Simulation summary

Formula, Case, Functional, Remark, Result
gaseous OBr2, name: oxygen dibromide, G0W0@ωB97X-D3(BJ)//ωB97X-D3(BJ), not checked against measurements, "binding energy of occupied level 8 (counted from the highest, with levels of like energy grouped) 23.6 eV; binding energy of occupied level 9 (counted from the highest, with levels of like energy grouped) 25.6 eV; binding energy of occupied level 10 (counted from the highest, with levels of like energy grouped) 32.2 eV"
gaseous InBr3(NCMe), name: (acetonitrile)tribromoindium, G0W0@ωB97X-D3(BJ)//ωB97X-D3(BJ), not checked against measurements, "binding energy of occupied level 8 (counted from the highest, with levels of like energy grouped) 17.6 eV; binding energy of occupied level 9 (counted from the highest, with levels of like energy grouped) 19.1 eV; binding energy of occupied level 10 (counted from the highest, with levels of like energy grouped) 22.9 eV; binding energy of occupied level 11 (counted from the highest, with levels of like energy grouped) 23.4 eV; binding energy of occupied level 12 (counted from the highest, with levels of like energy grouped) 25.2 eV; binding energy of occupied level 13 (counted from the highest, with levels of like energy grouped) 25.3 eV"
gaseous InCl3(PH3), name: trichloro(phosphine)indium, G0W0@ωB97X-D3(BJ)//ωB97X-D3(BJ), not checked against measurements, "binding energy of occupied level 8 (counted from the highest, with levels of like energy grouped) 23.7 eV; binding energy of occupied level 9 (counted from the highest, with levels of like energy grouped) 24.4 eV; binding energy of occupied level 10 (counted from the highest, with levels of like energy grouped) 25.5 eV; binding energy of occupied level 11 (counted from the highest, with levels of like energy grouped) 25.9 eV"
gaseous In(NHMe), name: (methylamido)indium, G0W0@ωB97X-D3(BJ)//ωB97X-D3(BJ), not checked against measurements, "binding energy of occupied level 8 (counted from the highest, with levels of like energy grouped) 23.9 eV; binding energy of occupied level 9 (counted from the highest, with levels of like energy grouped) 26.1 eV"
gaseous AlCl3(py), name: trichloro(pyridine)aluminium, G0W0@ωB97X-D3(BJ)//ωB97X-D3(BJ), not checked against measurements, "binding energy of occupied level 8 (counted from the highest, with levels of like energy grouped) 13.0 eV; binding energy of occupied level 9 (counted from the highest, with levels of like energy grouped) 14.5 eV; binding energy of occupied level 10 (counted from the highest, with levels of like energy grouped) 14.5 eV; binding energy of occupied level 11 (counted from the highest, with levels of like energy grouped) 15.4 eV; binding energy of occupied level 12 (counted from the highest, with levels of like energy grouped) 16.4 eV; binding energy of occupied level 13 (counted from the highest, with levels of like energy grouped) 17.5 eV"
gaseous ZnMe(SH), name: methyl(sulfanyl)zinc, G0W0@ωB97X-D3(BJ)//ωB97X-D3(BJ), not checked against measurements, "binding energy of occupied level 8 (counted from the highest, with levels of like energy grouped) 22.0 eV; binding energy of occupied level 9 (counted from the highest, with levels of like energy grouped) 22.1 eV"